DFT results

When an orthorhombic magnesium silicon nitride(100) slab (Pna2₁) (slab thickness = 13.2 Å) is calculated with MACE-MPA-0 (machine-learned potential), the surface formation energy is 2.03 J/m^2.